Calculated properties

stannite Cu2HgSnTe4 by PBE0 → calculated band-gap energy 1.01 eV
HfAg5 intermetallic (P4/mmm) by HISS → mean atomic volume 18.4 Å3/atom
strontium tantalum oxide SrTaO3 (P4/mbm) by DFT-LDA → bulk modulus K 198 GPa
titanium zirconium tin sulfide TiZrSnS6 (Cm), +1.6% biaxial strain in the (001) plane, other dimensions held by rVV10 → E(ε) − E(0) 3.518 meV atom⁻¹, average of the two in-plane principal stresses (tension taken as positive) 1.498 GPa
Rb2I2BrCl3 (R3m) by DFT (r2SCAN) → electron effective mass m* 1.28 m₀
lithium sodium bismuth chloride LiNa2BiCl6 (R3) by CAM-B3LYP → calculated lowest direct bandgap 7.880 eV
potassium lutetium niobium oxide KLu2NbO6 (C2/m) by DFT-LDA (remark: doubtful) → electron effective mass m* 2.66 m₀
cesium gallium bromide CsGaBr3 (C2/m) by PET-OMat-S (machine-learned potential) → heat of formation -1.42 eV/atom